Calculated properties

bare NiAl(110) surface, ordered monolayer of the carboxylic acid C19H38O2 (R-COOH → RCOO* + ½ H2, R = octadecyl) by optB88-vdW on rev-vdW-DF2 geometries (remark: this kind of calculation missed its lab check) => packing density with the lower energy per molecule (3.46 vs. 4.33) 4.33 molecules/nm²
clean W(110), ordered monolayer of the phosphonic acid C11H26NO3P (R-PO(OH)2 → RPO3H* + ½ H2, R = 11-aminoundecyl) by r²SCAN+rVV10 on rev-vdW-DF2 geometries (remark: this kind of calculation missed its lab check) => molecular areal density of lowest energy per molecule (candidates 3.54, 4.04 and 4.72) 4.72 molecules/nm²
hydroxylated (0001) surface of α-Al2O3 with a bridging OH coverage of 15.3 per nm², ordered monolayer of the aminosilane C10H12F5NSi (O-H* + R-SiMe2(NMe2) → O-SiMe2R* + HNMe2, R = pentafluorophenyl) by r²SCAN+rVV10 on rev-vdW-DF2 geometries (remark: this kind of calculation missed its lab check; at one density or more, includes a rearrangement of the surface) => molecular areal density of lowest energy per molecule (candidates 2.04, 2.56 and 3.41) 2.04 molecules/nm²
clean Nb(110), ordered monolayer of the phosphonic acid C12H27O3P (R-PO(OH)2 → RPO3H* + ½ H2, R = dodecyl) by optB88-vdW on rev-vdW-DF2 geometries (remark: this kind of calculation missed its lab check) => molecular areal density of lowest energy per molecule (candidates 3.72, 4.34 and 5.21) 3.72 molecules/nm²
clean Al(111), ordered monolayer of the phosphonic acid C8H19O3P (R-PO(OH)2 → RPO3* + H2, R = octyl) by rev-vdW-DF2 (remark: this kind of calculation missed its lab check; at one density or more, the molecules pull a cation off the surface, and may etch it) => molecular areal density of lowest energy per molecule (candidates 3.63, 4.15 and 4.84) 4.84 molecules/nm²
clean Rh(111), ordered monolayer of the carboxylic acid C12H25NO2 (R-COOH → RCOO* + ½ H2, R = 11-aminoundecyl) by rev-vdW-DF2 (remark: this kind of calculation missed its lab check) => molecular areal density of lowest energy per molecule (candidates 4.02, 4.6 and 5.36) 4.02 molecules/nm²
clean Pt(111), ordered monolayer of the carboxylic acid C12H24O2 (R-COOH → RCOO* + ½ H2, R = undecyl) by BEEF-vdW on rev-vdW-DF2 geometries (remark: this kind of calculation missed its lab check) => molecular areal density of lowest energy per molecule (candidates 3.75, 4.28 and 5) 3.75 molecules/nm²
bare Ta(110), ordered monolayer of the phosphonic acid C7H9O3P (R-PO(OH)2 → RPO3H* + ½ H2, R = benzyl) by optB88-vdW on rev-vdW-DF2 geometries (remark: this kind of calculation missed its lab check) => molecular areal density of lowest energy per molecule (candidates 3.72, 4.35 and 5.21) 3.72 molecules/nm²
clean monoclinic ZrO2(001), ordered monolayer of the thiol C10H5F17S (R-SH → RS* + H*, R = 1H,1H,2H,2H-perfluorodecyl, H* on a surface anion) by BEEF-vdW on rev-vdW-DF2 geometries (remark: this kind of calculation missed its lab check; at one density or more, includes a rearrangement of the surface) => molecular areal density of lowest energy per molecule (candidates 1.86, 2.48 and 3.73) 2.48 molecules/nm²
clean rutile TiO2(110) slab, ordered monolayer of the phosphonic acid C12H11O3P (R-PO(OH)2 → RPO3H* + H*, R = biphenyl-4-yl, H* on a surface anion) by r²SCAN+rVV10 on rev-vdW-DF2 geometries (remark: this kind of calculation missed its lab check; sensitive to the slab's thickness; at one density or more, not every molecule is bonded to the surface; at one density or more, protons moved, so the layer isn't quite the equation's product) => molecular areal density of lowest energy per molecule (candidates 2.61, 3.49 and 5.23) 2.61 molecules/nm²
hydroxylated monoclinic HfO2(-111) with 2.3 terminal and 2.3 bridging OH per nm², ordered monolayer of the silanetriol C12H28O3Si (O-H* + R-Si(OH)3 → O-Si(OH)2R* + H2O, R = dodecyl) by rev-vdW-DF2 (remark: this kind of calculation missed its lab check; the silanes aren't cross-linked; at one density or more, protons moved, so the layer isn't quite the equation's product; at one density or more, includes a rearrangement of the surface) => packing density with the lower energy per molecule (2.29 vs. 4.58) 2.29 molecules/nm²
clean Cu(110), ordered monolayer of the phosphonic acid C6H7O3P (R-PO(OH)2 → RPO3H* + ½ H2, R = phenyl) by r²SCAN+rVV10 on rev-vdW-DF2 geometries (remark: this kind of calculation missed its lab check; at one density or more, a proton has passed between the heads, so the equation gives their average form) => molecular areal density of lowest energy per molecule (candidates 3.19, 3.72 and 4.46) 3.72 molecules/nm²
clean Ag(111), ordered monolayer of the amine C10H6F17N (R-NH2 → RNH2*, R = 1H,1H,2H,2H-perfluorodecyl) by BEEF-vdW on rev-vdW-DF2 geometries (remark: this kind of calculation missed its lab check) => molecular areal density of lowest energy per molecule (candidates 2.32, 2.78 and 3.47) 3.47 molecules/nm²
bare AlN(10-10), ordered monolayer of the thiol C10H5F17S (R-SH → RS* + H*, R = 1H,1H,2H,2H-perfluorodecyl, H* on a surface anion) by rev-vdW-DF2 (remark: this kind of calculation missed its lab check; at one density or more, a packing with broken molecules is lower, so the layer may not last) => molecular areal density of lowest energy per molecule (candidates 2.16, 2.59 and 3.24) 2.16 molecules/nm²
bare hexagonal La2O3(0001), ordered monolayer of the amine C4H11N (R-NH2 → RNH2*, R = butyl) by r²SCAN+rVV10 on rev-vdW-DF2 geometries (remark: this kind of calculation missed its lab check) => molecular areal density of lowest energy per molecule (candidates 2.99, 3.74 and 4.99) 3.74 molecules/nm²
bare TiN(100) surface, ordered monolayer of the phosphonic acid C12H24F3O3P (R-PO(OH)2 → RPO3H* + ½ H2, R = 12,12,12-trifluorododecyl) by r²SCAN+rVV10 on rev-vdW-DF2 geometries (remark: this kind of calculation missed its lab check) => molecular areal density of lowest energy per molecule (candidates 3.2, 3.74 and 4.48) 4.48 molecules/nm²